First-principles data

Compound  Symmetry  System  Theory  Remark  Result
In4P3Sb  R3m  (11-20) surface, 6.4 Å film  DFT-r2SCAN  -  ionisation energy 5.24 eV
PtNiCu2  I4/mmm  Rh substituting for Ni, 1 in 8  BEEF-vdW  doubtful: it includes the strain energy of another functional's geometry  substitution energy 0.32 eV
CdSnCl6  R-3  (10-10) surface, 9.0 Å film  DFT (LDA)  doubtful: it includes the strain energy of another functional's geometry  γ_surf 0.25 J m⁻²
BeZnTe2  P3m1  -  DFT-PBEsol  -  mean atomic volume 24.9 Å3/atom
RbC3O3  C2/m, #12  neutral vacant Rb site, cell size N_atoms = 28  DFT-PBEsol  -  net spin magnetic moment per cell 0.999 μB; highest spin moment of any atom 0.086 μB
Si3As4  P-43m, #215  neutral As-on-Si antisite, in the arsenic-rich limit, using a cell of 28 atoms  PET-MAD-S 1.6+D3(BJ) (machine-learned potential)  -  defect formation enthalpy ΔH_f 0.66 eV
SrLa2  P-3m1  (10-11) surface, 18.6 Å film  vdW-DF-C09  -  DOS within ~0.2 eV of E_F 1.489 states/eV per atom
CaAlSiO4F  C2/c  Sb substituting for Si, 1 in 4  DFT-HSE06  -  calculated widest gap in the density of states around E_F 2.976 eV; calculated electronic gap between occupied and empty levels 1.699 eV; net spin magnetic moment per cell 1 μB; highest spin moment of any atom 0.216 μB
La6Sn2NO  Fm-3m, #225  N-site C, sublattice concentration 1/4  r2SCAN+SOC  -  substitution energy 2.38 eV
Ca2Ni2GaC (100) surface  Immm, #71  4.0 Å thick film  DFT-PBEsol  -  calculated E_gap 0.00 eV
PdBiTe (001) surface  P213, #198  6.6 Å thick film  DFT-r2SCAN  -  ionisation energy 4.68 eV
Ga5AlP3As3  P3m1  neutral As vacancy (site 1 of 3), 36-atom cell  DSH  -  calculated electronic gap between occupied and empty levels 0.000 eV; highest spin moment of any atom 0.125 μB